| Compound | Space group | System | Theory | CBM depth below vacuum [eV] |
|---|---|---|---|---|
| Yb₂O₂(CN₂) | No. 164 | (101̄0) surface, terminated by a half-occupied layer of CN₂, with YbO beneath, from the bulk band edges | r²SCAN | 5.16 |
| BiCu₂O₄ | No. 88 | (211) surface, O-terminated, with BiO beneath, from the bulk band edges | HSE | 5.06 |
| Zn₂OS | No. 122 | (001) surface, terminated by a half-occupied layer of Zn, with OS beneath, from the bulk band edges | HSE | 3.60 |
| Rb8ZrMo6O24 | C2/m | (110) surface, ending in O over Rb and 2 O, from the bulk band edges | HSE | 2.22 |
| fergusonite lutetium niobate | No. 15 | (010) surface, terminated by 2 O, with Lu beneath, from the bulk band edges | r²SCAN | 3.74 |
| BiB₂O₄F | No. 145 | (21̄1̄1) surface, O-terminated, with O and O beneath, from the bulk band edges | HSE | 2.15 |
| CaY₂O₄ | No. 227 | (100) surface, terminated by a half-occupied layer of Ca, with 2 O beneath, from the bulk band edges | r²SCAN | 0.50 |
| CaNi2O3(O2) | Pmmn | (011) surface, ending in O over O (out of NiO) and Ca, from the bulk band edges | HSE | 4.78 |